When BaGe₂O₆Pb (#225) is calculated with HSE06, the energy of formation is -1.72 eV per atom. When AgRbS (#187) is calculated with HSE06 (remark: doubtful: it includes the strain energy of another functional's geometry), the energy of formation is -0.71 eV per atom. Measurements on NiSe2 (Pa-3) find a formation enthalpy of -108.78 kJ/mol, or -0.37582 eV/atom. We ran r²SCAN on marcasite-type NiSe2 (Pnnm) and found that its energy of formation is -0.26 eV per atom. We ran PBEsol on Mg₄PbSe₂Te₃ (#12) and found that its energy of formation is -0.85 eV per atom. We ran r²SCAN on TaNb3CN (Cm) and found that its energy of formation is -0.70 eV per atom. When La4RuIrAg2 (Pm) is calculated with PET-OMat-S (machine-learned potential), the energy of formation is -0.44 eV per atom. When TaTiW₂ (#6) is calculated with PET-OMAD-S (machine-learned potential), the energy of formation is -0.04 eV per atom. We ran SevenNet-l3i5 (machine-learned potential) on Li2SrO2 (P-3m1) and found that its energy of formation is -2.13 eV per atom.